{"formula": "amorphous ternary oxide containing indium and zinc in a mole ratio of 5 to 1", "case": "In atom (bonded to 5 O; 3.60 Å from the defect) at an O vacancy (charge +2; the missing O was bonded to 4 In; nearest metals In at 1.8 Å, In at 2.4 Å, In at 2.9 Å, In at 3.0 Å and Zn at 3.2 Å)", "xc": "r²SCAN", "remark": "not checked against measurements; a learned potential made the glass; without the cell's charged background, about 0.2 eV higher per unit of positive charge; with the core hole its sign may differ", "initial-state ΔBE(In 1s) vs. the In mean in the defect-free film [eV]": -0.26, "initial-state chemical shift of the In 1s XPS binding energy from the same atom's defect-free value [eV]": -0.08}
{"formula": "amorphous ternary oxide containing indium and gallium in a mole ratio of 2 to 1", "case": "In atom (bonded to 5 O and 1 H; to 6 O without the defect; 1.95 Å from the defect) at an O vacancy holding two H (charge 0; as two H on metals; the missing O was bonded to 4 In; nearest metals In at 2.2 Å, In at 2.2 Å, In at 2.3 Å, In at 2.4 Å and Ga at 3.7 Å)", "xc": "r²SCAN", "remark": "not checked against measurements; a learned potential made the glass; with the core hole its sign may differ", "initial-state ΔBE(In 1s) vs. the In mean in the defect-free film [eV]": 0.11, "initial-state chemical shift of the In 1s XPS binding energy from the same atom's defect-free value [eV]": -0.03}
{"formula": "amorphous In-Zn oxide (In:Zn = 1:2)", "case": "In atom (bonded to 4 O; to 5 O without the defect; 3.53 Å from the defect) at interstitial H (charge +1; as a hydroxyl; nearest metals Zn at 2.3 Å, In at 2.5 Å, In at 2.6 Å, In at 2.8 Å and In at 2.9 Å)", "xc": "r²SCAN", "remark": "not checked against measurements; a learned potential made the glass; without the cell's charged background, about 0.2 eV higher per unit of positive charge; with the core hole its sign may differ", "initial-state ΔBE(In 1s) vs. the In mean in the defect-free film [eV]": 0.22, "initial-state chemical shift of the In 1s XPS binding energy from the same atom's defect-free value [eV]": 0.08}
{"formula": "amorphous ternary oxide containing indium and gallium in a mole ratio of 1 to 1", "case": "In atom (bonded to 6 O; 3.77 Å from the defect) at an O vacancy with one H 2.1 Å away (charge -1; as H on metal; the missing O was bonded to 3 Ga; the metals nearest to the vacant site are Ga at 1.7 Å, In at 1.7 Å, Ga at 2.7 Å, Ga at 3.3 Å and Ga at 3.4 Å)", "xc": "r²SCAN", "remark": "not checked against measurements; a learned potential made the glass; metals trap two of the electrons, and in HSE06 such forms are almost never as stable as charge +1; includes a lasting rearrangement of the glass; without the cell's charged background, about 0.2 eV higher per unit of positive charge; with the core hole its sign may differ", "initial-state ΔBE(In 1s) vs. the In mean in the defect-free film [eV]": -0.32, "initial-state chemical shift of the In 1s XPS binding energy from the same atom's defect-free value [eV]": -0.05}
{"formula": "amorphous oxide with a metal composition of In:Ga:Zn = 2:1:3", "case": "In atom (bonded to 6 O; 3.51 Å from the defect) at an O vacancy (charge 0; the missing O was bonded to 2 In and 2 Zn; nearest metals Zn at 1.4 Å, In at 1.8 Å, Zn at 1.9 Å, In at 2.5 Å and In at 3.5 Å)", "xc": "r²SCAN", "remark": "not checked against measurements; a learned potential made the glass; with the core hole its sign may differ", "initial-state ΔBE(In 1s) vs. the In mean in the defect-free film [eV]": -0.38, "initial-state chemical shift of the In 1s XPS binding energy from the same atom's defect-free value [eV]": -0.20}
{"formula": "amorphous ternary oxide containing indium and zinc in a mole ratio of 2 to 1", "case": "In atom (bonded to 6 O; 3.87 Å from the defect) at an O vacancy with one H 3.8 Å away (charge -1; as H on metal; the missing O was bonded to 3 In and 1 Zn; the metals nearest to the vacant site are Zn at 1.8 Å, In at 1.8 Å, In at 2.2 Å, Zn at 2.9 Å and In at 3.2 Å)", "xc": "r²SCAN", "remark": "not checked against measurements; a learned potential made the glass; it may ionize in a larger cell; metals trap two of the electrons, and in HSE06 such forms are almost never as stable as charge +1; without the cell's charged background, about 0.2 eV higher per unit of positive charge; with the core hole its sign may differ", "initial-state ΔBE(In 1s) vs. the In mean in the defect-free film [eV]": -0.29, "initial-state chemical shift of the In 1s XPS binding energy from the same atom's defect-free value [eV]": 0.15}
{"formula": "amorphous oxide with a metal composition of In:Ga:Zn = 1:1:2", "case": "In atom (bonded to 5 O; to 6 O without the defect; 3.17 Å from the defect) at interstitial H (charge -1; as H on metal; nearest metals Ga at 1.7 Å, Zn at 2.2 Å, In at 2.2 Å, Zn at 2.8 Å and In at 3.1 Å)", "xc": "r²SCAN", "remark": "not checked against measurements; a learned potential made the glass; usually not the lowest form at this charge; without the cell's charged background, about 0.2 eV higher per unit of positive charge; with the core hole its sign may differ", "initial-state ΔBE(In 1s) vs. the In mean in the defect-free film [eV]": 0.11, "initial-state chemical shift of the In 1s XPS binding energy from the same atom's defect-free value [eV]": 0.21}
{"formula": "amorphous ternary oxide containing indium and gallium in a mole ratio of 3 to 1", "case": "In atom (bonded to 6 O; to 5 O without the defect; 3.88 Å from the defect) at interstitial H (charge -1; as H on metal; nearest metals In at 1.8 Å, In at 2.3 Å, Ga at 2.4 Å, Ga at 2.6 Å and Ga at 2.9 Å)", "xc": "r²SCAN", "remark": "not checked against measurements; a learned potential made the glass; it may ionize in a larger cell; usually not the lowest form at this charge; without the cell's charged background, about 0.2 eV higher per unit of positive charge; with the core hole its sign may differ", "initial-state ΔBE(In 1s) vs. the In mean in the defect-free film [eV]": 0.06, "initial-state chemical shift of the In 1s XPS binding energy from the same atom's defect-free value [eV]": -0.26}
{"formula": "amorphous oxide with a metal composition of In:Ga:Zn = 5:1:3", "case": "In atom (bonded to 5 O; 3.61 Å from the defect) at an O vacancy with one H 2.5 Å away (charge -1; as H on metal; the missing O was bonded to 3 In and 1 Zn; the metals nearest to the vacant site are In at 1.6 Å, In at 1.8 Å, Zn at 2.7 Å, In at 2.7 Å and In at 3.3 Å)", "xc": "r²SCAN", "remark": "not checked against measurements; a learned potential made the glass; metals trap two of the electrons, and in HSE06 such forms are almost never as stable as charge +1; without the cell's charged background, about 0.2 eV higher per unit of positive charge; with the core hole its sign may differ", "initial-state ΔBE(In 1s) vs. the In mean in the defect-free film [eV]": -0.12, "initial-state chemical shift of the In 1s XPS binding energy from the same atom's defect-free value [eV]": 0.00}
{"formula": "InGaZnO₄ (amorphous)", "case": "In atom (bonded to 5 O; 2.73 Å from the defect) at an O vacancy with one H 2.7 Å away (charge -1; as H on metal; the missing O was bonded to 1 In and 3 Zn; the metals nearest to the vacant site are In at 1.4 Å, Zn at 2.2 Å, Zn at 2.4 Å, Zn at 3.0 Å and In at 3.2 Å)", "xc": "r²SCAN", "remark": "not checked against measurements; a learned potential made the glass; metals trap two of the electrons, and in HSE06 such forms are almost never as stable as charge +1; includes a lasting rearrangement of the glass; without the cell's charged background, about 0.2 eV higher per unit of positive charge; with the core hole its sign may differ", "initial-state ΔBE(In 1s) vs. the In mean in the defect-free film [eV]": -0.19, "initial-state chemical shift of the In 1s XPS binding energy from the same atom's defect-free value [eV]": -0.11}
{"formula": "amorphous oxide with a metal composition of In:Ga:Zn = 2:3:1", "case": "In atom (bonded to 5 O; 3.53 Å from the defect) at interstitial H (charge -1; as H on metal; nearest metals Ga at 1.7 Å, Zn at 1.7 Å, Ga at 2.5 Å, In at 3.5 Å and In at 3.6 Å)", "xc": "r²SCAN", "remark": "not checked against measurements; a learned potential made the glass; usually not the lowest form at this charge; includes a lasting rearrangement of the glass; without the cell's charged background, about 0.2 eV higher per unit of positive charge; with the core hole its sign may differ", "initial-state ΔBE(In 1s) vs. the In mean in the defect-free film [eV]": -0.31, "initial-state chemical shift of the In 1s XPS binding energy from the same atom's defect-free value [eV]": 0.00}
{"formula": "amorphous In-Zn oxide (In:Zn = 1:3)", "case": "In atom (bonded to 5 O; 3.52 Å from the defect) at an O vacancy with one H 3.4 Å away (charge -1; as H on metal; the missing O was bonded to 4 Zn; the metals nearest to the vacant site are In at 1.8 Å, Zn at 1.9 Å, Zn at 1.9 Å, Zn at 2.7 Å and Zn at 3.1 Å)", "xc": "r²SCAN", "remark": "not checked against measurements; a learned potential made the glass; it may ionize in a larger cell; metals trap two of the electrons, and in HSE06 such forms are almost never as stable as charge +1; without the cell's charged background, about 0.2 eV higher per unit of positive charge; with the core hole its sign may differ", "initial-state ΔBE(In 1s) vs. the In mean in the defect-free film [eV]": -0.20, "initial-state chemical shift of the In 1s XPS binding energy from the same atom's defect-free value [eV]": -0.06}